DFT (PBE) gives Zn substituting for Ga (next to 3 As and 1 Sb) in Ga3AsSb2 (P3m1) (1 in 12) (remark: doubtful: it includes the strain energy of another functional's geometry) a substitution energy of 0.26 eV.
MACE-MPA-0+D3(BJ) (machine-learned potential) predicts that Si_Bi (3-fold site) in beta-BiI (1 of 12 replaced) has a substitution energy of 1.34 eV.
PET-OMat-S (machine-learned potential) predicts that P_C (next to 6 Ti) in niobium titanium carbide NbTi3C4 (R-3m) (1 of 16 replaced) has a substitution energy of 0.76 eV.
DFT (PBEsol) gives Br_O in GeSiN2O (Cc) (1 of 6 replaced) (remark: doubtful) a substitution energy of 4.81 eV.